DFT results

Pt2Ni5Ga2 in C2/m, monoclinic was studied in BEEF-vdW (remark: doubtful: it includes the strain energy of another functional's geometry), where its E_f equals -0.3 eV per atom.
RbAgH2Br4 in I222, orthorhombic was studied in PBEsol, where its E_f equals -0.8 eV per atom.
Within PBEsol, Sc2HfB6 in P6/mmm, hexagonal is found to have an E_f of -1.0 eV per atom.
Within SevenNet-0 (machine-learned potential), TaAgPt3 in Cm, monoclinic is found to have an E_f of -0.4 eV per atom.
YTe2 in P4/nmm, tetragonal was studied in r2SCAN+SOC (remark: doubtful: it includes the strain energy of another functional's geometry), where its E_f equals -1.3 eV per atom.
Mg5AuZn2 in I4/mcm, tetragonal was studied in HSE06, where its E_f equals -0.2 eV per atom.
Sc3In2Te6 in C2/m was studied in SG4 (remark: doubtful: it includes the strain energy of another functional's geometry), where its E_f equals -0.9 eV per atom.
Within r2SCAN, Ti3Au5 in P4/mmm, tetragonal is found to have an E_f of -0.5 eV per atom.
Within PBEsol, Hf2ZrTiPd4Ge8 in I4mm, tetragonal is found to have an E_f of -0.6 eV per atom.
AuAgCuIn3 in C2/m was studied in MACE-MPA-0 (machine-learned potential), where its E_f equals 0.0 eV per atom.
W8Ru6CoNi in Cmmm, orthorhombic was studied in vdW-DF2 (remark: doubtful: it includes the strain energy of another functional's geometry), where its E_f equals 0.1 eV per atom.
Within r2SCAN+D3(BJ)-ATM, Ca2NbN3 in Cmc21, orthorhombic (remark: doubtful: it includes the strain energy of another functional's geometry) is found to have an E_f of -1.4 eV per atom.
Within HSE06+D3(BJ), a sheet of PVS4 in C2/m (1 layer) (remark: doubtful: it includes the strain energy of another functional's geometry) is found to have an E_f of -0.6 eV per atom.
Mn2AlO6 in P-31m, trigonal was studied in optPBE-vdW (remark: doubtful: it includes the strain energy of another functional's geometry), where its E_f equals -2.1 eV per atom.
Rh3Pt12Cu in P4/mmm, tetragonal was studied in TM, where its E_f equals 0.0 eV per atom.
MgV2O4 in P3m1, trigonal was studied in vdW-DF-cx (remark: doubtful: it includes the strain energy of another functional's geometry), where its E_f equals -2.6 eV per atom.